First-principles data

crystal & symmetry & method & excess enthalpy over a mechanical mixture of P$\bar{1}$ VS$_{2}$N$_{3}$Cl$_{2}$ and P$\bar{1}$ VSe$_{2}$N$_{3}$Cl$_{2}$ [meV/atom] \\
\hline
V$_{2}$SeS$_{3}$N$_{6}$Cl$_{4}$ & P1, triclinic & rev-vdW-DF2 & -2.591 \\
V2Se3SN6Cl4 & P1 & r2SCAN+D3(BJ) & -8.029 \\